DFT results

Compound; Space group; Functional; Result
La11Ir4In9; Cmmm; r2SCAN; worst-axis resistivity scaling figure of merit ρ_0 × λ 50.7 ×10⁻¹⁶ Ω m²
Ca3 Si2 Zn1; Pnma, no. 62; r2SCAN; worst-axis resistivity scaling figure of merit ρ_0 × λ 203 ×10⁻¹⁶ Ω m²
C2 N2 O1 Sc6; C2/m, no. 12; r2SCAN; worst-axis resistivity scaling figure of merit ρ_0 × λ 83.4 ×10⁻¹⁶ Ω m²
Ca1 Si6 Sr2; P6/mmm, no. 191; r2SCAN; worst-axis resistivity scaling figure of merit ρ_0 × λ 31.8 ×10⁻¹⁶ Ω m²
Ag1 Ni1 Sn4 Sr2; Amm2, no. 38; r2SCAN; worst-axis resistivity scaling figure of merit ρ_0 × λ 33.2 ×10⁻¹⁶ Ω m²
Co1 Mn1 P2 Y1; I-4m2, no. 119; r2SCAN; worst-axis resistivity scaling figure of merit ρ_0 × λ 20.5 ×10⁻¹⁶ Ω m²
Pd1 Ru5 Sc6; Immm, no. 71; r2SCAN; worst-axis resistivity scaling figure of merit ρ_0 × λ 12.2 ×10⁻¹⁶ Ω m²
Au8 Ga1 Zn2; C2/m, no. 12; r2SCAN; worst-axis resistivity scaling figure of merit ρ_0 × λ 14.2 ×10⁻¹⁶ Ω m²
La1 Mg1 Pd1; Pmma, no. 51; r2SCAN; worst-axis resistivity scaling figure of merit ρ_0 × λ 28.8 ×10⁻¹⁶ Ω m²
Ga5 Ni2 Sc5; C2/m, no. 12; r2SCAN; worst-axis resistivity scaling figure of merit ρ_0 × λ 21.2 ×10⁻¹⁶ Ω m²
Au1 Co2 Sc5; I4/mcm, no. 140; r2SCAN; worst-axis resistivity scaling figure of merit ρ_0 × λ 42.4 ×10⁻¹⁶ Ω m²
Hf3Mn2Ga4; C2/m; r2SCAN; worst-axis resistivity scaling figure of merit ρ_0 × λ 39.2 ×10⁻¹⁶ Ω m²
Al2 Ba1 Sr1; Amm2, no. 38; r2SCAN; "worst-axis resistivity scaling figure of merit ρ_0 × λ 52.9 ×10⁻¹⁶ Ω m²; transport spin polarization -15 %"
MgCr2Ir3; P4/mmm; r2SCAN; worst-axis resistivity scaling figure of merit ρ_0 × λ 29.8 ×10⁻¹⁶ Ω m²
In6 Pd4 Y1; I-42m, no. 121; r2SCAN; worst-axis resistivity scaling figure of merit ρ_0 × λ 30.1 ×10⁻¹⁶ Ω m²
Ni2PdB; Cmcm; r2SCAN; worst-axis resistivity scaling figure of merit ρ_0 × λ 10.2 ×10⁻¹⁶ Ω m²